DFT results

Calculations on ordered AgCl0.6I0.4 in Immm, #71 (biaxial ε_∥ = +2%, (001) plane) with HSE06@PBE yield a theoretical smallest direct gap of 1.822 eV.
Calculations on Fe4GeO8 in P-1, #2 with PBE+U yield a volume of 12 Å³ per atom.
Calculations on Zr3Mo3Bi2 in R32 (-2% biaxial strain in the (0001) plane) with DFT (PBE) yield a volume of 20 Å³ per atom.
In the lab, Fe3Pt (Pm-3m) shows a saturation moment per atom of 2.24 μB (Cu3Au type, 0 K, ordered state). Calculations on L12-ordered Fe3Pt with r2SCAN meta-GGA yield a magnetic moment of 2.3 μB per atom.
With DFT-LDA, we obtain for ordered In0.5Al0.5Sb in P3m1, #156 a hole mass (harmonic mean over directions) of 0.100 m_e.
Calculations on Ti6ZnSn in P-6m2, #187 with DFT (PBEsol) (remark: without LO-TO splitting) yield a highest zone-center phonon of 281 cm⁻¹.
With PW91+SOC, we obtain for hcp Zr (biaxial ε_∥ = +1.5%, (10-10) plane) a density of states within about 0.2 eV of the Fermi level of 1.076 states/eV per atom.
With DFT (PBEsol), we obtain for Pt2In3 in P-3m1, #164 a density of states within about 0.2 eV of the Fermi level of 0.253 states/eV per atom.
Calculations on Pb2GaSbO6 in P4/mmm, #123 with DFT-LDA yield an elastic constant C33 of 285.3 GPa, an elastic constant C44 of 93.64 GPa, a Poisson's ratio (Hill average) of 0.257, a longitudinal speed of sound in a polycrystal of 5.706 km/s, a transverse speed of sound in a polycrystal of 3.265 km/s and an elastic Debye temperature of 467.1 K.
With MACE-MPA-0 (machine-learned potential), we obtain for HfTaNi6 in P-6m2 (+2% biaxial strain in the (11-20) plane, other dimensions held) an energy relative to the unstrained cell of 13.99 meV/atom and a mean in-plane stress, positive in tension of 8.499 GPa.
With PET-OMAD-S (machine-learned potential), we obtain for YInGa2O6 in Cm, #8 (+2.4% [100] uniaxial strain, lateral dimensions fixed) an energy relative to the unstrained cell of 3.335 meV/atom and a uniaxial stress, positive in tension of 3.659 GPa.
With DFT (PBEsol), we obtain for Ba2ZrMoO6 in Fm-3m, #225 (-3.6% axial strain in the [111] direction) a theoretical band gap of 0.0 eV.